Calculated properties

We ran DFT (r2SCAN) on trigonal PbAs₂O₆ (space group P-31m) and found that its formation energy from the elements is -1.4 eV per atom.
When α-MnS is calculated with hybrid DFT (HSE06), the calculated lowest direct bandgap is 3.42 eV.
When monoclinic ZrTiSe₄ (space group P2/c) is calculated with hybrid DFT (HSE06), the calculated lowest direct bandgap is 0.45 eV.
We ran DFT (r2SCAN) on hexagonal MgHg₂ (space group P6₂22) and found that its mass density is 10.73 g/cm^3, its energy relative to the most stable decomposition products is 20 meV per atom, its energy of cohesion is 1.01 eV per atom and its total density of states (TDOS) at EF is 0.33 per eV per atom.